Computed values

| Compound | Symmetry | Functional | Result |
|---|---|---|---|
| orthorhombic HfTiSiGeO<sub>8</sub> | Imm2, #44 | SevenNet-0 (machine-learned potential) | shear modulus (Hill average) 113.4 GPa; Young's modulus (Hill average) 290.5 GPa; Poisson's ratio (Hill average) 0.281; longitudinal speed of sound in a polycrystal 7.787 km/s; transverse speed of sound in a polycrystal 4.299 km/s; elastic Debye temperature 656.3 K |
| orthorhombic InGaAsSb | Pmm2, #25 | GGA-PBE | shear modulus (Hill average) 26.09 GPa; Young's modulus (Hill average) 65.79 GPa |
| NbFeSb half-Heusler | - | GGA-PBE | shear modulus (Hill average) 79.54 GPa; Young's modulus (Hill average) 205.6 GPa; elastic constant C11 310.0 GPa; elastic constant C12 92.47 GPa; elastic constant C44 64.37 GPa |
| monoclinic Ge<sub>13</sub>C<sub>3</sub> | Cm, #8 | PET-OMat-S (machine-learned potential) | shear modulus (Hill average) 48.08 GPa; Young's modulus (Hill average) 118.2 GPa; Poisson's ratio (Hill average) 0.229; Vickers hardness (empirical estimate) 7.261 GPa; longitudinal speed of sound in a polycrystal 5.069 km/s; transverse speed of sound in a polycrystal 3.004 km/s |